Within r2SCAN shifted to the HSE06 gap, Na3Yb2(BO3)3 (Amm2) is found to have a RI (long-wavelength limit) of 1.68, an electronic dielectric constant of 2.84, a refractive index at 589 nm of 1.71, an optical birefringence (λ → ∞) of 0.027, a birefringence value (Δn) at λ = 589 nm of 0.036 and a Vd of 38.
HfZrTiIr (Imm2) was studied in r2SCAN, where its nearest-neighbour bond length d(Ti–Ir) equals 2.74 Å, its nearest-neighbour bond length d(Hf–Ir) equals 2.82 Å and its nearest-neighbour bond length d(Zr–Ti) equals 2.84 Å.
CsNa2AgCl4 (Cmcm) was studied in r2SCAN+rVV10, where its average Bader charge of Cs equals 0.85 e, its average Bader charge of Na equals 0.89 e, its average Bader charge of Ag equals 0.51 e and its average Bader charge of Cl equals -0.79 e.
Ta2VRh5 (Pbam) was studied in r2SCAN, where its magnitude of CQ(V) equals 3.86 MHz and its maximum vanadium nuclear quadrupole resonance (NQR) frequency equals 0.818 MHz.
Within r2SCAN, Ta2FeRu5B2 (P4/mbm) is found to have a magnetic moment per atom of 0.00 μB/atom.
Within r2SCAN, Y2Zr2S7 (Imm2) (remark: elastically unstable) is found to have an elastic modulus c44 of -8.4 GPa, an elastic modulus c55 of 59.5 GPa and an elastic modulus c66 of 40.7 GPa.
Within r2SCAN, Ba4Pd2Pt (I-42d) is found to have a lightness in the CIE L*a*b* color space of 65, a redness (a*) of 9, a CIE 1976 b* coordinate of -9 and a chroma (C*ab) of 12.
Within r2SCAN+rVV10, NaEu2Se3 (Immm) is found to have a spectral reflectance R(λ) at 450 nm of 20 %, a spectral reflectance R(λ) at 550 nm of 19 %, a spectral reflectance R(λ) at 633 nm of 19 % and a spectral reflectance R(λ) at 650 nm of 19 %.
Within r2SCAN, Hf4GeSe5 (C2/m) is found to have a Hf 5d contribution to N(EF) in states per eV per Hf atom of 0.56, a Ge 4s contribution to N(EF) in states per eV per Ge atom of 0.004, a Ge 4p contribution to N(EF) in states per eV per Ge atom of 0.073 and a Se 4p contribution to N(EF) in states per eV per Se atom of 0.11.
Pt2SbAs (P3m1) was studied in r2SCAN, where its principal component of the electric field gradient at the antimony site equals 11.0 ×10²¹ V/m², its EFG asymmetry parameter η at the Sb site equals 0.00, its magnitude of CQ(Sb) equals 144 MHz, its maximum antimony nuclear quadrupole resonance (NQR) frequency equals 43.3 MHz, its principal component of the electric field gradient at the arsenic site equals 11.4 ×10²¹ V/m² and its EFG asymmetry parameter η at the As site equals 0.00.
PdGa8 (I4/mmm) was studied in r2SCAN, where its real part of the dielectric constant at a wavelength of 633 nm equals -41 and its imaginary part of the dielectric constant at a wavelength of 633 nm equals 21.
Within r2SCAN, Y3CS2 (Immm) is found to have a bulk modulus of 104 GPa.
Within r2SCAN+rVV10, SrGaBi (Pnma) is found to have a worst-axis resistivity scaling figure of merit ρ0 × λ of 473 ×10⁻¹⁶ Ω m².
Within r2SCAN, Y4AgAl12 (Im-3m) is found to have a number of 4d electrons per yttrium atom in filled states of 2.5, a DOS-weighted average of E − EF over occupied Y 4d states of -2.46 eV, a number of 4d electrons per silver atom in filled states of 9.7, a DOS-weighted average of E − EF over occupied Ag 4d states of -6.33 eV, a number of 3p electrons per aluminum atom in filled states of 2.1 and a DOS-weighted average of E − EF over occupied Al 3p states of -3.41 eV.
Within r2SCAN, LaPd3Si (Imma) is found to have an average volume per atom of 19.6 Å^3/atom.
AgNiSe2 (R-3m) was studied in r2SCAN, where its lightness in the CIE L*a*b* color space equals 77, its redness (a*) equals -1, its CIE 1976 b* coordinate equals 9 and its chroma (C*ab) equals 9.
O3-NaTiS2 (R-3m) was studied in HSE06, where its calculated lowest direct bandgap equals 1.94 eV.
MoSb2O6 (P-1) was studied in r2SCAN, where its average volume of molybdenum atoms by Bader partitioning equals 8.9 Å3, its average volume of antimony atoms by Bader partitioning equals 19.1 Å3 and its average volume of oxygen atoms by Bader partitioning equals 13.7 Å3.
LiCo6Ge6 (P6/mmm) was studied in r2SCAN (remark: metallic, and in good metals electrons carry most of the heat), where its ratio of bulk to shear moduli (K/G) equals 1.65, its longitudinal wave speed cL equals 6.22 km s⁻¹, its S-wave velocity VS equals 3.60 km s⁻¹, its average elastic wave velocity vm equals 4.00 km s⁻¹, its ΘD equals 511 K and its lower limit of lattice thermal conductivity equals 1.4 W/m·K.
Within r2SCAN, SrMn3As3 (P63/m) is found to have an E_f of -0.68 eV/atom.
Within r2SCAN+rVV10, Li4SmY3Te8 (R-3m) (remark: 4f levels left out) is found to have an energy above the convex hull of 1 meV atom⁻¹, a ρ_calc of 5.30 g/cc and a SOC-corrected formation energy of -1.519 eV/atom.
Within r2SCAN, PdPtZn3Sn2 (P63/mmc) is found to have a bulk modulus of 114 GPa.
Sr3Ni4Ga4 (I-43m) was studied in r2SCAN, where its lightness in the CIE L*a*b* color space equals 77, its redness (a*) equals -2, its CIE 1976 b* coordinate equals 5 and its chroma (C*ab) equals 6.
CaMgBi3 (Pbcm) was studied in r2SCAN+rVV10, where its principal component of the electric field gradient at the calcium site equals 0.65 ×10²¹ V/m², its EFG asymmetry parameter η at the Ca site equals 0.12, its magnitude of CQ(Ca) equals 0.642 MHz, its maximum calcium nuclear quadrupole resonance (NQR) frequency equals 0.137 MHz, its principal component of the electric field gradient at the magnesium site equals 1.01 ×10²¹ V/m² and its EFG asymmetry parameter η at the Mg site equals 0.23.
Within r2SCAN+rVV10, C4H11ClSi (Pna21) is found to have an energy above the convex hull of 101 meV atom⁻¹, an atomisation energy per atom of 3.93 eV/atom and a ρ_calc of 1.18 g/cc.
AgCu4F7 (Imm2) was studied in r2SCAN, where its elastic modulus c44 equals 14.0 GPa, its elastic modulus c55 equals 12.2 GPa and its elastic modulus c66 equals 17.4 GPa.
Zr3GeB (Cmcm) was studied in r2SCAN, where its number of 2p electrons per boron atom in filled states equals 2.5 and its DOS-weighted average of E − EF over occupied B 2p states equals -1.86 eV.
Within HSE06, Ba2TeS (P4/mmm) is found to have a calculated bandgap energy of 2.50 eV.
Within r2SCAN, beta-NaGaO2 is found to have an electron density-of-states effective mass of 0.37 m₀, a conduction band effective density of states Nc at 300 K of 5.7e+18 per cm³, a ΔE to next CB of 3.38 eV, a hole effective mass of 3.5 m₀, an effective hole mass for density of states calculations of 4.5 m₀ and an effective density of states at the valence band edge at 300 K of 2.4e+20 per cm³.
Within r2SCAN, CoRh6Ga5 (Immm) is found to have a site-projected magnetic moment of Co of 2.13 Bohr magnetons.
YRuIr (Imma) was studied in r2SCAN, where its average volume per atom equals 17.8 Å^3/atom.
Within r2SCAN, Cs3(SeO4)F (I4/mcm) is found to have an average Bader charge of Cs of 0.90 e, an average Bader charge of Se of 2.91 e, an average Bader charge of O of -1.18 e and an average Bader charge of F of -0.89 e.